First-principles data

Calculations on Ag_1 on Os(0001) with DFT-PBEsol (remark: the same calculation in r2SCAN+rVV10 missed its lab check on metal adatoms) yield an E_ads (vs. isolated atom, negative = bound) of -3.064 eV.
With TASK, we obtain for N substituting for Si near the interface between Si2N2O and Si(001) (in the silicon, 3.9 Å away from interface 1) (remark: one site in one model; shallow levels aren't counted) a ground-state charge state in the p-type limit (E_F at the Si VBM) of 0.00 e and a stable charge state at the Si CBM of -1 e.
With RPBE, we obtain for Co(0001)-supported Fe6 cluster (lowest-energy structure lying parallel to the surface) a shortest Fe-Fe distance in the cluster of 2.49 Å, a d_min(Co_surf) of 2.33 Å, a Q_Bader of the cluster of 0.79 e, a cluster-projected net spin moment, Hirshfeld scheme of 18.9 μ_B and a cluster adhesion energy referenced to the unrelaxed gas-phase cluster in its supported shape (positive means bound) of 12.36 eV.
With HSE06 ΔSCF on r2SCAN+rVV10 geometries, we obtain for a Hf atom (bonded to H and 4 Cl) of intact adsorbed HfCl4 on β-Si3N4(0001) with 6.0 Si-H and 6.0 NH per nm² (coverage 0.67 per nm²) (remark: its lab check passed, but had no case like this; its calibration, in a metal, may not carry over; less sure, as electrons probably drifted into a level that the hole pulls down; less sure for a transition metal in a compound) a Hf 4f7/2 BE (vs. E_vac of the adsorbate-free surface, one-point calibration to experiment) of 22.69 eV.
Calculations on AlN(0001) carrying 0.75 F per outermost Al atom, with 2.0 N/nm² each replaced by 3 F (periodic surface cell, 1.00 nm² in area) with r2SCAN+rVV10 (remark: a rebuilt layer, which a real surface needn't reach; the polar slab has an unscreened field) yield a valence band maximum of the slab's upper half relative to vacuum of -7.03 eV and a LUMO level of the upper half of the slab relative to vacuum of -2.78 eV.
Calculations on cubic RuSi (No. 221) (relaxed [100] tensile loading at a fixed hydrostatic pressure of −2 GPa, stress and strain measured from equilibrium at that pressure) with DFT-r2SCAN yield a transverse strain perpendicular to the loading direction and to [010] at 1% tensile strain of -0.2 %, a transverse strain perpendicular to the loading direction and to [010] at 2.5% tensile strain of -0.5 %, a transverse strain perpendicular to the loading direction and to [010] at 5% tensile strain of -1.0 % and a transverse strain perpendicular to the loading direction and to [010] at 7.5% tensile strain of -1.5 %.
With harmonic transition-state theory on rev-vdW-DF2, we obtain for the reaction Cu(Me-amd)* → Cu* + Me-amd* on Al-terminated θ-CuAl2(001) precovered with 2.7 CH3CH(CH2)CH3 per nm² (1.46 nm² cell, Me-amd: N,N'-dimethylacetamidinate) (remark: this method missed its lab check on clean surfaces' barriers; the surface itself rearranges; the saddle has no imaginary mode on a rigid slab; the search may have missed a lower arrangement of the layer; may be too fast, as any rise to the separated fragments isn't counted) a log10 of the forward rate constant in s⁻¹ at 200 °C of 11.5, a log10 of the forward rate constant in s⁻¹ at 300 °C of 11.7 and a log10 of the forward rate constant in s⁻¹ at 400 °C of 11.7.
With LAK on r2SCAN+rVV10 geometries, we obtain for hexagonal 2H-MoS2 (P63/mmc) with Mo sites 3.12% occupied by V (5.8×10²⁰ dopants/cm³) (bulk layered material, ordered neutral dopants, lattice constants fixed at pristine r2SCAN+rVV10 values, SOC neglected) (remark: the same calculation in HSE06 missed its lab check) a m_opt (pristine host, rigid-band model, equal hole density) of 0.836 m_0 and an unscreened free-carrier plasma energy from rigid emptying of the undoped host's valence bands to the same hole concentration of 0.975 eV.
Calculations on the Mn_Ga–F_N pair in GaN (charge -1, spin 5/2, about C1 symmetry, nucleus: Ga with 3 N at 2.00 to 2.06 Å, 3.08 Å from the atom with the most spin) with PBEsol on HSE06 geometries (remark: the isotropic part lacks core polarization) yield a ⁶⁹Ga isotropic hyperfine coupling of 1.51 MHz and a dipolar hyperfine coupling T(⁶⁹Ga) (A∥ = A_iso + 2T) of 0.59 MHz.
With HSE06-D3(BJ)//r2SCAN+rVV10, we obtain for the etch step *InCl + Cl2(g) → *InCl-Cl + Cl (on 1 P), where Cl is shared with In (Cl2 splitting its Cl-Cl bond; once the site has reacted with 1 Cl2) on bare InP(110) (1.47 nm² cell) (remark: not checked against measurements) a pre-reaction adsorption energy, negative for a bound state of -0.63 eV and a reaction energy from the separated reactants to the product of -2.31 eV.
With RPBE on rescaled r2SCAN geometries, we obtain for a free-standing (100) nanofilm (thickness 0.21 nm) of tetragonal Mo2N (No. 141) (conduction along [010] at 300 K, thickness of 1 atomic plane) (remark: not checked against measurements) a ballistic electrical conductance per unit width with a rigid -0.2 eV shift of the Fermi level of 3.16 G₀/nm, a ballistic electrical conductance per unit width with a rigid -0.1 eV shift of the Fermi level of 3.77 G₀/nm, a ballistic electrical conductance per unit width with a rigid +0.1 eV shift of the Fermi level of 2.76 G₀/nm and a ballistic electrical conductance per unit width with a rigid +0.2 eV shift of the Fermi level of 2.10 G₀/nm.
With DD-PBE0 on HSE06 geometries, we obtain for the Ta_Zr–La_Zr pair in monoclinic ZrO2 (charge +1, spin 1/2, about C1 symmetry, nucleus: Zr with 7 O at 2.01 to 2.71 Å, 2.71 Å from the atom with the most spin) (remark: not checked against measurements; a lower, rearranged state exists; the sign means little, as η is near 1) a C_Q(⁹¹Zr) of -26.1 MHz.
With HSE06 on r2SCAN geometries, we obtain for an O atom (bonded to 3 Ga; to 4 Ga without the defect; 1.76 Å from the defect) at interstitial H (charge -1; as a hydroxyl; nearest metals Ga at 2.3 Å, Ga at 2.3 Å, Ga at 2.4 Å, Ga at 2.5 Å and Ga at 2.9 Å) in Ga2O3 (amorphous) (remark: such values missed their lab check; a learned potential made the glass; metals trap two of the electrons; includes a lasting rearrangement of the glass) a ¹⁷O quadrupole coupling constant (C_Q) of 4.68 MHz.
With HSE06 on r2SCAN geometries, we obtain for an In atom (bonded to 5 O; to 6 O without the defect; 2.27 Å from the defect) at an O vacancy holding one H (charge +1; as H on metal; the missing O was bonded to 3 In and 1 Zn; nearest metals Zn at 1.8 Å, In at 2.2 Å, In at 2.3 Å, In at 2.8 Å and In at 2.9 Å) in amorphous oxide of In and Zn in the atomic ratio 1:1 (remark: such values missed their lab check, which had only other elements; a learned potential made the glass) a C_Q(¹¹⁵In) of -172 MHz.
Calculations on an As vacancy near the interface of Al2O3 on As-terminated In0.5Ga0.5As(001) (3.8 Å into the In0.5Ga0.5As from interface 1, the upper As-terminated (001) face of In0.5Ga0.5As against Al2O3, at a site bonded to 2 Ga + 2 In, Fermi level at the VBM of In0.5Ga0.5As, against grey As) with DFT-HSE06 (remark: one site in one model; the defect moves or rebonds away from this site; includes a wider rearrangement of the stack; not converged with the cell's size; not checked against measurements) yield a formation energy of the defect with charge q = -3 of 4.19 eV.
With DFT-r2SCAN, we obtain for V_Mo migration in cubic Mo3Si (No. 223) (self-diffusion, chemical potentials bounded by the elemental phases or spontaneous vacancy formation, competing compounds not considered) (remark: this method missed its lab check; an upper bound; diffusion in real samples may be far faster) a Mo-rich activation energy for diffusion via equilibrium vacancies of 5.49 eV and a Si-rich activation energy for diffusion via equilibrium vacancies of 5.05 eV.